Relaxed structures from a DFT study of these cases:
- an O vacancy with 2 N in place of 2 O beside it near the interface of Al2O3 on Si(001)
- an O vacancy near the interface of Al2O3 on Si(001)

They can include metastable forms and reference structures, such as a clean host or a free molecule. Learned potentials proposed many of the starting structures, and made any amorphous part.

A periodic cell (Al54H4N2O90Si104, charge -2), relaxed in r2SCAN:
254
Lattice="10.8885 0 0 0 10.8885 0 0.0498 0.3116 31.9149" pbc="T T T"
O 1.421 4.244 0.052
O 4.028 7.102 0.097
Si 8.364 2.587 0.549
Si 0.215 5.303 0.53
Si 5.096 5.925 0.52
Si 5.999 10.437 0.491
Si 7.729 8.77 0.635
Si 10.691 0.45 0.675
Si 2.545 3.196 0.69
Si 3.034 8.265 0.699
Si 6.858 1.347 1.837
Si 1.372 6.975 1.795
Si 6.793 6.981 1.832
Si 9.55 4.173 1.88
Si 9.488 9.706 1.874
Si 1.421 1.558 1.957
Si 4.092 4.351 1.971
Si 4.301 9.688 1.992
Si 5.505 2.853 3.143
Si 2.834 0.166 3.229
Si 8.192 5.603 3.161
Si 0.028 8.327 3.166
Si 8.201 0.147 3.341
Si 10.886 2.866 3.322
Si 2.698 5.674 3.3
Si 5.533 8.28 3.367
Si 6.843 4.231 4.541
Si 1.408 9.688 4.546
Si 4.147 1.554 4.591
Si 1.374 4.264 4.636
Si 9.549 6.972 4.556
Si 9.556 1.512 4.68
Si 4.095 6.972 4.667
Si 6.874 9.656 4.7
Si 5.48 5.577 5.946
Si 0.065 0.14 5.962
Si 5.485 0.178 5.98
Si 2.763 2.894 5.959
Si 8.182 2.905 5.974
Si 0.013 5.63 5.967
Si 8.239 8.3 6.009
Si 2.74 8.353 5.976
Si 1.407 1.519 7.326
Si 4.121 4.244 7.322
Si 9.55 4.261 7.331
Si 6.837 6.94 7.33
Si 1.388 6.984 7.337
Si 4.108 9.706 7.331
Si 9.602 9.683 7.34
Si 6.839 1.54 7.353
Si 2.756 0.164 8.7
Si 8.23 0.166 8.684
Si 0.027 2.882 8.679
Si 5.466 2.904 8.699
Si 2.768 5.612 8.678
Si 8.198 5.603 8.705
Si 0.05 8.341 8.714
Si 5.476 8.33 8.677
Si 4.112 1.53 10.042
Si 1.391 4.252 10.028
Si 9.556 6.99 10.046
Si 6.861 9.688 10.032
Si 9.567 1.526 10.081
Si 6.837 4.252 10.067
Si 4.126 6.968 10.059
Si 1.401 9.699 10.083
Si 5.521 0.197 11.366
Si 2.729 2.872 11.387
Si 8.168 2.876 11.432
Si 0.029 5.628 11.377
Si 5.529 5.652 11.436
Si 2.759 8.32 11.424
Si 8.202 8.332 11.427
Si 0.037 0.16 11.46
Si 4.151 4.218 12.674
Si 9.517 4.306 12.717
Si 4.186 9.707 12.681
Si 1.385 1.544 12.815
Si 6.835 1.503 12.838
Si 1.361 6.966 12.78
Si 9.535 9.682 12.819
Si 6.887 7.008 12.869
Si 2.793 5.55 13.992
Si 2.861 0.142 14.05
Si 5.432 2.9 14.136
Si 10.794 2.939 14.076
Si 5.548 8.486 14.147
Si 8.248 5.597 14.236
Si 10.862 8.297 14.19
Si 8.188 11.023 14.236
Si 4.128 7.008 15.24
Si 1.423 4.194 15.33
Si 1.422 9.736 15.354
Si 4.138 1.492 15.528
Si 6.826 4.196 15.537
Si 9.475 1.611 15.552
Si 9.566 6.947 15.722
Si 6.812 9.797 15.752
Si 0.484 0.638 16.509
Si 2.22 2.337 16.577
Si 5.628 5.889 16.622
Si 2.633 8.168 16.595
Si 0.511 5.789 16.779
Si 7.718 2.497 16.981
Si 5.795 0.727 17.082
O 1.537 7.038 17.117
Si 7.903 8.101 17.071
O 6.743 6.928 17.29
H 4.812 5.336 17.722
O 3.514 8.733 17.804
H 0.154 11.02 17.849
O 2.423 2.737 18.112
O 0.464 5.049 18.247
O 8.235 3.156 18.454
O 8.4 8.592 18.524
N 5.353 0.477 18.698
N 8.654 0.552 19.231
Al 1.306 3.604 19.169
O 0.272 2.138 19.43
O 2.659 4.827 19.529
Al 3.653 8.352 19.468
O 1.343 10.017 19.488
Al 6.918 0.818 19.622
Al 9.394 2.135 19.567
O 5.361 7.692 19.681
O 5.564 4.726 19.826
O 7.906 5.654 19.772
Al 1.233 6.002 19.771
Al 8.649 9.732 19.893
Al 6.288 6.284 20.034
O 2.229 7.482 20.026
O 10.696 7.088 20.124
Al 4.285 0.337 20.204
Al 1.069 0.681 20.202
Al 7.366 3.893 20.153
O 6.533 2.327 20.391
Al 0.795 8.651 20.415
O 2.758 1.153 20.54
O 0.567 4.544 20.65
Al 3.991 4.485 20.559
Al 9.063 6.675 20.648
O 4.208 9.531 20.664
O 6.927 10.297 20.796
O 8.992 3.261 20.943
O 10.073 9.481 20.887
Al 5.899 8.816 21.028
O 7.978 8.057 21.102
O 4.188 3.119 21.612
O 0.259 0.746 21.793
O 6.093 6.522 21.813
O 4.972 0.821 21.934
Al 10.394 4.412 22.019
O 3.411 5.497 22.025
Al 5.826 2.513 22.088
O 6.923 4.047 22.087
Al 3.123 1.752 22.179
O 9.088 5.691 22.156
O 1.355 9.056 22.162
O 1.759 2.918 22.548
Al 10.687 9.994 22.488
Al 6.617 10.861 22.742
Al 8.35 3.031 22.818
Al 4.656 6.447 22.796
O 6.074 9.073 22.794
O 7.309 1.625 22.866
Al 2.18 4.566 22.945
Al 8.242 8.399 22.858
O 0.69 5.499 23.08
Al 7.245 5.547 23.089
O 10.109 3 23.177
O 10.001 8.276 23.239
Al 0.557 1.715 23.348
O 3.951 7.928 23.317
O 8.249 10.146 23.27
O 2.385 0.658 23.402
Al 2.426 8.759 23.467
Al 0.044 6.94 23.938
O 7.681 7.117 23.949
O 5.258 2.742 23.976
O 5.523 5.572 24.044
O 10.629 10.917 24.096
O 8.077 4.299 24.248
Al 4.988 9.146 24.314
O 2.991 4.217 24.488
O 5.703 10.817 24.457
O 1.466 7.795 24.608
Al 4.748 4.219 24.728
Al 9.078 10.48 24.79
O 3.213 9.619 24.93
Al 2.234 0.435 25.149
Al 5.12 1.412 25.078
O 1.107 2.011 25.236
O 10.277 6.154 25.385
Al 8.9 5.045 25.573
Al 7.431 7.658 25.617
O 5.752 8.272 25.678
O 8.575 9.032 25.722
O 3.512 1.578 25.759
Al 2.324 3.149 25.829
O 8.577 0.583 26.201
Al 2.068 8.457 26.178
O 7.742 6.08 26.434
O 1.377 10.247 26.411
O 4.521 4.328 26.513
O 5.92 2.011 26.557
O 1.847 4.877 26.65
O 9.883 4.214 26.819
O 3.507 7.408 26.784
Al 0.287 5.781 26.942
Al 3.418 5.685 27.068
Al 7.38 1.353 27.184
O 0.852 7.546 27.212
Al 5.214 8.085 27.431
Al 8.242 9.734 27.368
Al 4.735 2.83 27.657
O 2.745 2.864 27.721
O 7.271 8.279 27.729
Al 0.383 10.873 27.724
Al 9.673 2.984 28.002
O 9.94 9.722 27.999
O 7.973 2.631 28.194
Al 7.633 6.575 28.159
O 7.059 10.876 28.224
O 10.615 1.528 28.338
O 5.683 6.512 28.27
O 4.694 9.393 28.404
O 9.465 6.874 28.511
Al 10.667 8.134 28.496
O 0.515 5.242 28.712
O 4.431 1.326 28.768
Al 1.909 4.194 28.78
Al 2.702 1.531 28.936
O 3.333 5.261 28.852
O 1.784 10.932 28.919
O 5.607 3.742 28.962
Al 5.461 10.736 29.116
O 7.971 5.217 29.293
Al 5.013 5.37 29.41
Al 7.29 3.629 29.528
Al 9.82 5.41 29.622
O 9.905 3.516 29.694
O 1.651 2.704 29.868
O 0.547 8.568 29.935
Al 10.867 2.087 30.169
Al 1.393 9.943 30.367
O 5.707 10.921 30.838
O 0.399 0.443 31.029
O 5.524 5.55 31.033
O 7.53 3.168 31.159
O 10.26 6.021 31.183
H 8.194 8.708 31.164
H 3.404 2.881 31.524
O 2.627 9.634 31.487
O 9.781 1.993 31.887

A periodic cell (Al54H4N2O90Si104, charge -2), relaxed in r2SCAN:
254
Lattice="10.8885 0 0 0 10.8885 0 0.0498 0.3116 31.9149" pbc="T T T"
O 1.432 4.243 0.04
O 4.035 7.103 0.094
Si 8.361 2.584 0.544
Si 0.223 5.298 0.528
Si 5.101 5.926 0.524
Si 6.002 10.432 0.495
Si 7.737 8.769 0.631
Si 10.696 0.45 0.67
Si 2.553 3.193 0.682
Si 3.038 8.262 0.702
Si 6.869 1.339 1.839
Si 1.383 6.965 1.798
Si 6.806 6.976 1.829
Si 9.56 4.165 1.876
Si 9.5 9.702 1.87
Si 1.432 1.553 1.951
Si 4.103 4.341 1.968
Si 4.31 9.679 1.995
Si 5.519 2.847 3.143
Si 2.847 0.162 3.229
Si 8.208 5.598 3.158
Si 0.041 8.322 3.166
Si 8.216 0.14 3.343
Si 0.012 2.86 3.321
Si 2.713 5.663 3.303
Si 5.548 8.272 3.368
Si 6.863 4.222 4.537
Si 1.428 9.677 4.546
Si 4.166 1.544 4.593
Si 1.393 4.252 4.64
Si 9.568 6.963 4.556
Si 9.576 1.501 4.683
Si 4.116 6.957 4.67
Si 6.893 9.645 4.702
Si 5.507 5.563 5.949
Si 0.089 0.128 5.964
Si 5.506 0.168 5.985
Si 2.786 2.882 5.966
Si 8.203 2.899 5.971
Si 0.034 5.621 5.97
Si 2.763 8.342 5.977
Si 8.261 8.288 6.012
Si 1.435 1.501 7.331
Si 4.155 4.228 7.328
Si 9.574 4.249 7.334
Si 6.867 6.923 7.335
Si 1.416 6.97 7.341
Si 4.132 9.691 7.337
Si 9.629 9.669 7.343
Si 6.867 1.532 7.352
Si 2.783 0.145 8.712
Si 8.265 0.162 8.681
Si 0.055 2.867 8.677
Si 5.496 2.884 8.713
Si 2.803 5.598 8.679
Si 8.229 5.589 8.717
Si 0.079 8.326 8.72
Si 5.509 8.315 8.678
Si 1.437 4.222 10.019
Si 6.903 9.681 10.019
Si 4.145 1.502 10.06
Si 9.609 1.509 10.091
Si 6.877 4.226 10.08
Si 4.165 6.95 10.062
Si 9.596 6.973 10.062
Si 1.428 9.679 10.099
Si 5.571 0.169 11.375
Si 2.757 2.846 11.401
Si 0.087 5.593 11.367
Si 5.56 5.626 11.438
Si 2.798 8.302 11.43
Si 8.244 8.345 11.423
Si 0.076 0.15 11.488
Si 8.215 2.85 11.45
Si 4.191 4.175 12.678
Si 9.579 4.289 12.716
Si 4.22 9.691 12.691
Si 1.411 6.929 12.777
Si 6.925 7.011 12.831
Si 1.423 1.527 12.865
Si 6.866 1.483 12.854
Si 9.557 9.698 12.852
Si 2.849 5.509 13.999
Si 2.962 0.158 14.094
Si 10.805 2.911 14.142
Si 5.555 8.417 14.141
Si 5.539 2.93 14.155
Si 8.271 5.59 14.165
Si 0.033 8.284 14.158
Si 8.189 11.017 14.302
Si 4.259 6.854 15.287
Si 1.567 9.624 15.328
Si 1.482 4.159 15.355
Si 7.141 4.013 15.481
Si 4.295 1.5 15.598
Si 9.615 6.929 15.647
Si 9.466 1.596 15.673
Si 6.79 9.713 15.752
Si 0.585 0.575 16.332
Si 2.277 2.263 16.542
Si 5.87 5.669 16.546
Si 2.747 8.042 16.6
Si 0.525 5.774 16.727
Si 7.945 8.038 17.002
O 1.585 6.979 17.136
Si 5.877 0.6 17.223
O 6.876 6.8 17.265
H 5.053 5.1 17.645
H 0.324 0.301 17.786
Si 8.205 1.736 17.775
O 3.584 8.652 17.816
O 2.168 2.361 18.213
O 0.407 5.037 18.197
O 8.423 8.634 18.433
O 8.114 3.188 18.498
N 5.288 0.357 18.814
N 8.613 0.696 19.236
Al 1.554 0.832 19.207
Al 1.045 3.609 19.202
O 1.484 9.997 19.29
Al 3.735 8.253 19.471
O 0.286 2.046 19.628
O 2.477 4.656 19.59
O 5.466 7.645 19.593
Al 1.14 6.029 19.745
Al 6.8 0.792 19.755
Al 8.609 9.674 19.832
O 5.391 4.697 19.854
O 7.897 5.562 19.86
Al 6.247 6.155 19.998
O 2.234 7.452 20.018
Al 7.559 3.744 20.13
O 10.669 7.187 20.114
Al 0.823 8.761 20.34
Al 4.314 11.05 20.373
O 2.778 1.028 20.504
Al 9.742 1.6 20.528
O 6.518 2.327 20.473
Al 3.872 4.404 20.575
O 0.257 4.648 20.569
Al 9.089 6.599 20.698
O 10.101 9.644 20.748
O 4.265 9.345 20.776
O 7.032 10.194 20.752
O 8.034 8.025 21.108
Al 6.017 8.639 21.055
O 9.02 3.127 21.172
O 4.05 3.028 21.666
O 6.047 6.612 21.778
O 5.126 0.708 21.922
O 10.506 0.928 21.989
Al 2.747 1.863 22.045
O 3.361 5.475 22.011
Al 5.767 2.492 22.132
O 6.872 4.056 22.129
Al 10.38 4.382 22.12
O 1.306 9.21 22.101
O 9.057 5.666 22.245
O 1.457 3.07 22.403
Al 10.555 10.037 22.474
Al 4.6 6.455 22.748
O 6.173 9.046 22.832
Al 6.635 10.862 22.808
Al 8.181 8.403 22.882
O 7.301 1.629 22.956
Al 8.26 3.087 22.982
Al 2.129 4.604 22.964
O 0.675 5.559 23.056
Al 7.189 5.557 23.115
O 9.966 8.284 23.159
O 2.11 0.844 23.324
O 3.916 7.939 23.287
O 8.32 10.172 23.258
Al 2.369 8.76 23.387
Al 0.349 1.776 23.48
O 10.005 3.14 23.459
Al 10.862 6.958 23.913
O 5.237 2.733 23.989
O 5.439 5.588 24.006
O 7.651 7.113 23.98
O 10.687 10.835 24.215
Al 4.947 9.149 24.283
O 2.943 4.133 24.447
O 7.906 4.327 24.35
O 5.682 10.802 24.477
O 1.414 7.817 24.555
Al 4.711 4.213 24.71
O 3.131 9.712 24.76
Al 9.082 10.476 24.828
Al 2.091 0.43 25.075
Al 5.044 1.394 25.073
O 0.994 2.037 25.297
O 10.228 6.152 25.356
Al 8.841 5.065 25.597
Al 7.374 7.674 25.644
O 3.408 1.547 25.676
O 5.686 8.28 25.671
O 8.53 9.038 25.724
Al 2.283 3.123 25.834
O 8.531 0.598 26.199
Al 1.981 8.454 26.151
O 1.371 10.224 26.425
O 4.486 4.353 26.491
O 7.707 6.11 26.47
O 5.837 1.998 26.56
O 1.824 4.885 26.612
O 9.848 4.235 26.822
O 3.441 7.439 26.758
Al 0.254 5.761 26.907
Al 3.383 5.708 27.055
Al 7.325 1.373 27.172
O 0.777 7.534 27.168
Al 5.161 8.117 27.43
Al 8.203 9.758 27.375
O 2.735 2.873 27.705
Al 4.71 2.867 27.672
O 7.218 8.307 27.721
Al 0.372 10.874 27.735
Al 9.641 2.987 27.993
O 9.909 9.734 27.983
O 7.93 2.658 28.169
Al 7.594 6.609 28.187
O 7.027 10.9 28.227
O 10.582 1.529 28.335
O 5.627 6.547 28.271
O 4.651 9.431 28.396
Al 10.632 8.142 28.479
O 9.41 6.914 28.555
O 0.482 5.257 28.686
O 4.413 1.36 28.79
Al 1.875 4.209 28.779
O 3.299 5.276 28.837
Al 2.683 1.551 28.938
O 1.776 10.952 28.915
O 5.583 3.777 28.956
Al 5.433 10.759 29.126
O 7.938 5.236 29.303
Al 4.977 5.397 29.414
Al 7.266 3.646 29.531
Al 9.792 5.426 29.622
O 9.877 3.526 29.68
O 1.62 2.722 29.849
O 0.566 8.584 29.881
Al 10.837 2.094 30.169
Al 1.4 9.951 30.361
O 5.697 10.921 30.843
O 0.399 0.446 31.02
O 5.514 5.553 31.028
O 7.523 3.163 31.152
O 10.272 6.021 31.176
H 8.199 8.71 31.157
H 3.401 2.88 31.504
O 2.623 9.626 31.486
O 9.782 1.994 31.872

A periodic cell (Al54H4N2O90Si104, charge -2), relaxed in r2SCAN:
254
Lattice="10.8885 0 0 0 10.8885 0 0.0498 0.3116 31.9149" pbc="T T T"
O 1.413 4.232 0.063
O 4.021 7.105 0.105
Si 8.361 2.588 0.542
Si 0.213 5.298 0.533
Si 5.091 5.93 0.526
Si 5.997 10.434 0.498
Si 7.726 8.767 0.639
Si 10.689 0.458 0.668
Si 2.541 3.187 0.693
Si 3.029 8.266 0.714
Si 6.857 1.347 1.836
Si 1.368 6.969 1.801
Si 6.789 6.98 1.839
Si 9.543 4.173 1.881
Si 9.489 9.708 1.868
Si 1.416 1.554 1.963
Si 4.089 4.346 1.97
Si 4.301 9.685 2.002
Si 5.501 2.849 3.143
Si 2.829 0.162 3.234
Si 8.187 5.6 3.164
Si 0.022 8.325 3.165
Si 8.199 0.144 3.338
Si 10.88 2.864 3.323
Si 2.695 5.667 3.303
Si 5.531 8.277 3.374
Si 6.837 4.226 4.54
Si 1.403 9.682 4.548
Si 4.143 1.55 4.593
Si 1.369 4.259 4.639
Si 9.544 6.97 4.556
Si 9.55 1.508 4.681
Si 4.091 6.966 4.669
Si 6.873 9.654 4.701
Si 5.475 5.57 5.947
Si 0.058 0.135 5.962
Si 5.48 0.173 5.981
Si 2.758 2.888 5.962
Si 8.175 2.9 5.973
Si 10.896 5.626 5.967
Si 2.734 8.346 5.977
Si 8.235 8.295 6.011
Si 1.4 1.511 7.326
Si 4.118 4.237 7.325
Si 9.541 4.256 7.329
Si 6.832 6.933 7.33
Si 1.383 6.978 7.338
Si 4.103 9.698 7.33
Si 9.596 9.678 7.342
Si 6.834 1.534 7.353
Si 2.748 0.153 8.699
Si 8.221 0.159 8.685
Si 0.014 2.873 8.674
Si 5.461 2.896 8.702
Si 2.761 5.603 8.679
Si 8.193 5.598 8.706
Si 0.045 8.335 8.715
Si 5.469 8.321 8.676
Si 4.101 1.522 10.039
Si 1.377 4.242 10.02
Si 9.548 6.987 10.047
Si 6.85 9.681 10.03
Si 9.559 1.517 10.082
Si 6.835 4.244 10.069
Si 4.12 6.959 10.059
Si 1.396 9.688 10.088
Si 5.504 0.184 11.362
Si 2.706 2.857 11.378
Si 8.164 2.867 11.438
Si 0.024 5.62 11.37
Si 5.521 5.639 11.434
Si 2.752 8.305 11.428
Si 8.195 8.332 11.427
Si 0.029 0.15 11.461
Si 4.127 4.201 12.652
Si 9.525 4.299 12.717
Si 4.171 9.696 12.687
Si 1.374 1.529 12.824
Si 6.816 1.49 12.826
Si 1.356 6.945 12.784
Si 9.529 9.681 12.826
Si 6.88 7.001 12.859
Si 2.796 5.53 13.998
Si 5.392 2.878 14.107
Si 10.793 2.932 14.094
Si 5.54 8.472 14.141
Si 2.842 11.009 14.07
Si 8.174 0.14 14.232
Si 8.244 5.593 14.219
Si 10.856 8.279 14.188
Si 4.121 6.996 15.242
Si 1.431 4.185 15.363
Si 1.411 9.696 15.385
Si 4.142 1.458 15.544
Si 6.785 4.193 15.462
Si 9.407 1.659 15.562
Si 9.564 6.939 15.718
Si 6.805 9.783 15.734
Si 0.418 0.637 16.425
Si 2.182 2.267 16.544
Si 5.642 5.881 16.606
Si 2.643 8.137 16.627
Si 0.501 5.781 16.783
Si 7.606 2.551 16.976
Si 5.835 0.707 17.089
Si 7.91 8.108 17.062
O 1.544 7.009 17.164
O 6.781 6.904 17.25
H 4.855 5.321 17.724
O 3.587 8.683 17.795
H 0.147 0.34 17.858
O 2.226 2.346 18.203
O 0.448 5.005 18.229
O 7.845 3.244 18.41
O 8.404 8.638 18.5
N 5.488 0.471 18.722
Al 1.174 3.605 19.247
Al 1.642 0.845 19.307
O 1.504 10.018 19.292
N 8.804 0.582 19.441
O 2.611 4.693 19.511
Al 3.764 8.321 19.468
Al 7.064 0.886 19.637
O 5.47 7.665 19.623
O 0.413 2.075 19.708
O 5.519 4.701 19.84
O 7.951 5.622 19.825
Al 1.238 6.034 19.753
Al 8.698 9.708 19.924
Al 6.308 6.206 20.021
O 2.295 7.48 20.012
Al 7.494 3.784 20.122
O 10.733 7.153 20.071
Al 4.543 0.265 20.326
Al 0.884 8.753 20.36
O 2.958 1.062 20.463
Al 9.817 1.591 20.537
O 6.548 2.299 20.496
Al 3.971 4.434 20.558
O 0.472 4.636 20.636
Al 9.121 6.679 20.66
O 4.32 9.451 20.71
O 10.188 9.52 20.837
O 6.913 10.312 20.819
O 9.066 3.179 21.096
O 8.05 8.107 21.101
Al 6.029 8.717 21.058
O 4.166 3.098 21.664
O 6.112 6.603 21.79
O 5.03 0.798 22.038
O 10.612 0.904 21.998
O 3.412 5.502 21.985
Al 3.032 1.757 22.096
O 6.942 4.074 22.109
Al 10.401 4.448 22.082
O 1.396 9.173 22.117
Al 5.839 2.525 22.158
O 9.107 5.728 22.194
O 1.676 2.969 22.442
Al 10.659 10.019 22.506
Al 4.654 6.465 22.751
O 6.204 9.054 22.844
Al 6.68 10.878 22.767
Al 8.347 3.086 22.927
Al 2.195 4.573 22.93
Al 8.241 8.422 22.895
O 7.35 1.648 22.954
O 0.733 5.537 23.071
Al 7.247 5.571 23.102
O 10.019 8.271 23.199
O 2.223 0.744 23.317
O 3.981 7.957 23.277
O 8.361 10.183 23.271
Al 0.5 1.808 23.395
O 10.106 3.154 23.363
Al 2.437 8.765 23.422
Al 0.05 6.952 23.927
O 5.297 2.761 24.011
O 5.5 5.598 24.009
O 7.702 7.12 23.975
O 10.775 10.777 24.239
O 8.01 4.338 24.307
Al 5.012 9.158 24.3
O 2.997 4.19 24.464
O 5.744 10.809 24.489
O 1.484 7.804 24.576
Al 4.761 4.238 24.723
O 3.195 9.673 24.835
Al 9.153 10.464 24.829
Al 2.128 0.415 25.072
Al 5.096 1.399 25.067
O 1.057 2.042 25.242
O 10.288 6.16 25.372
Al 8.899 5.072 25.587
Al 7.427 7.671 25.636
O 3.455 1.55 25.66
O 5.743 8.275 25.682
O 8.58 9.031 25.734
Al 2.339 3.117 25.805
O 8.591 0.586 26.21
Al 2.058 8.467 26.161
O 1.425 10.235 26.448
O 4.542 4.357 26.504
O 7.752 6.105 26.462
O 5.881 1.991 26.565
O 1.865 4.871 26.657
O 9.891 4.235 26.821
O 3.502 7.431 26.773
Al 0.299 5.778 26.923
Al 3.436 5.706 27.06
Al 7.369 1.36 27.164
O 0.844 7.544 27.189
Al 5.214 8.11 27.436
Al 8.249 9.753 27.377
O 2.784 2.855 27.689
Al 4.753 2.86 27.671
O 7.264 8.305 27.739
Al 0.407 10.874 27.735
Al 9.675 2.985 27.983
O 9.953 9.732 28
O 7.968 2.651 28.162
Al 7.636 6.604 28.18
O 7.068 10.896 28.232
O 10.625 1.535 28.327
O 5.678 6.539 28.279
O 4.692 9.418 28.407
O 9.458 6.905 28.541
Al 10.679 8.141 28.488
Al 1.914 4.208 28.723
O 0.517 5.258 28.701
O 4.451 1.353 28.793
O 3.342 5.268 28.839
Al 2.721 1.547 28.93
O 1.801 10.953 28.935
O 5.623 3.768 28.963
Al 5.471 10.755 29.12
O 7.974 5.234 29.302
Al 5.017 5.388 29.414
Al 7.308 3.639 29.518
Al 9.825 5.422 29.616
O 9.9 3.52 29.678
O 1.658 2.731 29.83
O 0.58 8.579 29.915
Al 10.88 2.101 30.15
Al 1.408 9.957 30.371
O 5.709 10.916 30.846
O 0.405 0.459 31.024
O 5.522 5.559 31.039
O 7.53 3.165 31.15
O 10.266 6.019 31.183
H 8.185 8.701 31.168
H 3.39 2.865 31.524
O 2.618 9.645 31.515
O 9.781 2.002 31.886
